Simulation summary

PtCu<sub>3</sub>Al<sub>8</sub> in C222 was studied in GGA-PBE, where its electronic DOS in a window of about ±0.4 eV centered on the Fermi energy equals 0.377 states/eV per atom. Within RPBE, Hf<sub>3</sub>ZrTi<sub>2</sub>N<sub>6</sub> in Pm is found to have an electronic DOS in a window of about ±0.4 eV centered on the Fermi energy of 0.369 states/eV per atom. RuMo<sub>3</sub>Si<sub>8</sub> in Cmmm was studied in PBE+rVV10L, where its electronic DOS in a window of about ±0.4 eV centered on the Fermi energy equals 0.338 states/eV per atom. Within GGA-PBE, W<sub>2</sub>MoReTe<sub>8</sub> in Pm is found to have an electronic DOS in a window of about ±0.4 eV centered on the Fermi energy of 0.356 states/eV per atom. CdHgTe<sub>2</sub> in P4/mmm was studied in GGA-PBEsol, where its electronic DOS in a window of about ±0.4 eV centered on the Fermi energy equals 0.422 states/eV per atom. Within GGA-PBE, W2CrOsO12 in Imm2 is found to have an electronic DOS in a window of about ±0.4 eV centered on the Fermi energy of 0.279 states/eV per atom. SnCSe<sub>4</sub> in C2/m was studied in GGA-PBEsol, where its electronic DOS in a window of about ±0.4 eV centered on the Fermi energy equals 0.390 states/eV per atom. Ta<sub>4</sub>Co<sub>6</sub>RhCu in Cm (at 1.5 GPa) was studied in r²SCAN, where its electronic DOS in a window of about ±0.4 eV centered on the Fermi energy equals 1.068 states/eV per atom, its spin polarisation in the vicinity of the Fermi level equals -9.21 % and its highest spin magnetic moment among all atomic sites equals 1.630 Bohr magnetons. Within GGA-PBE, Re<sub>2</sub>S<sub>2</sub>SeTe in P3m1 is found to have an electronic DOS in a window of about ±0.4 eV centered on the Fermi energy of 0.805 states/eV per atom, a spin polarisation in the vicinity of the Fermi level of 5.81 % and a highest spin magnetic moment among all atomic sites of 0.439 Bohr magnetons. Within LDA, HfNbSi<sub>2</sub>C<sub>4</sub> in P3m1 (-0.75% uniaxial strain along [0001]) is found to have an electronic DOS in a window of about ±0.4 eV centered on the Fermi energy of 0.265 states/eV per atom. AlBP<sub>2</sub> in P-6m2 was studied in LDA, where its electronic DOS in a window of about ±0.4 eV centered on the Fermi energy equals 0.289 states/eV per atom. FeCoSi<sub>4</sub> in Fd-3m was studied in revPBE, where its electronic DOS in a window of about ±0.4 eV centered on the Fermi energy equals 0.573 states/eV per atom. Ta<sub>2</sub>NbV<sub>3</sub>N<sub>6</sub> in P-6 was studied in GGA-PBEsol (remark: doubtful: the average over energy may be far from the value at the Fermi level itself, and can even change the other way), where its electronic DOS in a window of about ±0.4 eV centered on the Fermi energy equals 0.237 states/eV per atom. Within GGA-PBEsol, InCuO in Cmme is found to have an electronic DOS in a window of about ±0.4 eV centered on the Fermi energy of 0.169 states/eV per atom. Within GGA-PBE, NbWV<sub>2</sub>O<sub>8</sub> in Cmm2 (+1.2% biaxial strain in the (100) plane) is found to have an electronic DOS in a window of about ±0.4 eV centered on the Fermi energy of 0.394 states/eV per atom, a spin polarisation in the vicinity of the Fermi level of 20.21 % and a highest spin magnetic moment among all atomic sites of 1.569 Bohr magnetons. Within GGA-PBEsol, PbSi<sub>3</sub>C<sub>2</sub>Ge<sub>2</sub> in Pm (+1% uniaxial strain along [001]) is found to have an electronic DOS in a window of about ±0.4 eV centered on the Fermi energy of 0.205 states/eV per atom.